DFT results

Ga1 Mn1 Ni3 (space group #71); r²SCAN; mean surface energy of the equilibrium shape 1.92 J/m²; flatness of the equilibrium shape 1.04; elongation of the equilibrium shape 1.069; sphericity of the equilibrium shape 0.92; formation energy of a 5 nm particle -0.139 eV per atom
(10-11) Cu1 Pt3 Y2 surface (space group #166); r²SCAN; surface energy 1.57 J/m²
alpha-Sr<sub>2</sub>P<sub>2</sub>O<sub>7</sub>; derived from HSE06, and from the study of self-trapping (r²SCAN+rVV10, with the carrier's self-interaction removed), with any spin-orbit correction; calculated band gap, with any spin-orbit shift, less the depth of the self-trapped hole's level 4.77 eV
(041) Co5 Fe2 Ge1 surface (space group #55); r²SCAN; surface energy 1.99 J/m²
Ag1 In1 S1 Te1 (space group #24); HSE; calculated least direct gap 1.20 eV
As4 Rb2 Si1 Zn3 (space group #72); r²SCAN+rVV10; shear modulus 22 GPa; Young's modulus 55 GPa
(11-22) Co3 Sn1 Ti2 surface (space group #164); r²SCAN; work function 3.96 eV
Y4GaGe3 (space group Pmm2); r²SCAN; formation energy -0.94 eV per atom
N1 O6 Ta3 (space group #8), ion: Cu, by: interstitial, directions: 1; r²SCAN (on a learned potential's structures, which DFT didn't relax again where its forces were small, with any size correction from that potential's own relaxations) (remark: here with no correction for the supercell's size); migration barrier for interstitial Cu along the easiest path 0.614 eV
Al1 C3 Y3 (space group #51); r²SCAN+D4; net magnetic moment 0.00 μB per atom
In1 Sc1 Te3 (space group #36); r²SCAN+rVV10; density 5.46 g/cm³; energy above competing phases 18 meV/atom; cohesive energy 3.79 eV/atom
Lu1 O3 Y1 (space group #62); r²SCAN+rVV10; density-of-states mass of the electrons 0.51 mₑ; density-of-states mass of the holes 1.43 mₑ; electrons' least distance to the next band, among the states near their edge 0.52 eV; electron mass in the lightest direction 0.46 mₑ; electron mass in the heaviest direction 0.65 mₑ; distance from the electrons' edge to the other spin's 0.00 eV
As4 Sm3 Th1 (space group #65); PBEsol with Hubbard-I f levels; calculated gap in the Hubbard-I limit, where it is zero or a 4f level sets it 0.00 eV
Pt4Cu3Sn (space group I4/mmm); r²SCAN; density 15.69 g/cm³; energy above competing phases -6 meV/atom; cohesive energy 4.99 eV/atom; states at Fermi level 0.34 per eV per atom
Mn1 Pd2 (space group #62); r²SCAN; mean linear thermal expansion at 300 K in the full quasi-harmonic approximation by r2SCAN 14.0 10⁻⁶/K; share of the positive part of the expansion at 300 K that modes with a negative Grüneisen parameter cancel, by r2SCAN 0.00 %
Si2 Ti2 W1 (space group #127); r²SCAN; density 7.60 g/cm³; energy above competing phases -38 meV/atom; cohesive energy 6.03 eV/atom; states at Fermi level 0.31 per eV per atom
Cs1 Se3 Sn1 (space group #2); r²SCAN+rVV10; density 4.80 g/cm³; energy above competing phases -15 meV/atom; cohesive energy 3.29 eV/atom [expt.: density 4.762 g/cm³ (triclinic, single crystal, X-ray density)]
(001) Al2 Ca1 Pt2 surface (space group #129); the study of adsorption in HSE06 (starting from r²SCAN's structures) (remark: on one of two sides that nearly tie); adsorption energy of H by HSE06 -0.392 eV; adsorption energy of H less that of CO by HSE06 0.59 eV
monoclinic PdSe<sub>2</sub>, Cu interstitial defect (Cu<sub>i</sub>); the study of a defect (r²SCAN, against HSE06's band edges); defect's formation energy in mid-gap, under the growth that favours it 0.42 eV; interstitial's formation energy in mid-gap, from its element 0.20 eV
(111) As3 La1 Ni4 O12 surface (space group #1); r²SCAN (remark: may be polar); surface energy 0.72 J/m²
C22 F14 (space group #12); r²SCAN+rVV10; density 2.07 g/cm³; energy above competing phases 410 meV/atom; cohesive energy 5.64 eV/atom
(110) Bi3 O7 Sb1 surface (space group #2); r²SCAN; adsorption energy of whole H2 in r2SCAN -0.06 eV
(011) Ba4 Cl5 Sb1 surface (space group #71); r²SCAN (remark: may be polar); surface energy 0.33 J/m²
Al1 Se3 Y1 (space group #14); r²SCAN+U, at the ground state's structure; estimated depth of Ce³⁺'s 5d level below the conduction band 0.27 eV
Ba1 S3 Sn2 (space group #11), Co interstitial defect (Co<sub>i</sub>); r²SCAN+rVV10, against HSE06's band edges; defect's donor level, below the conduction-band bottom 0.72 eV; defect's acceptor level, above the valence-band top 1.27 eV; defect's deepest level, from the nearer band edge 0.72 eV
(40-3) Co2 Nb4 Pd1 Se12 surface (space group #12), no spin; r²SCAN+rVV10; work function 5.57 eV
Ca1 Fe4 Mn4 O24 Ra7 (space group #160); r²SCAN; largest atomic moment 3.33 μB; magnetisation 0.62 T; size of the spin polarisation at Fermi level 100 %; lead of parallel spins over the best other order 9 meV per magnetic atom
Ge15 In16 Os1 Te48 (space group #157); r²SCAN+rVV10; density 6.03 g/cm³; energy above competing phases 29 meV/atom; cohesive energy 3.14 eV/atom
chalcopyrite MgSnP<sub>2</sub>; r²SCAN+rVV10; formation energy -0.40 eV per atom
Cu1 Nb4 Se8 (space group #194); r²SCAN+rVV10; formation energy -0.94 eV per atom
(110) Fe1 Pt8 surface (space group #139); r²SCAN; surface energy 1.96 J/m²
CaMoO3 (space group Pnma), (210) surface; GGA-PBEsol; surface energy 1.37 J/m²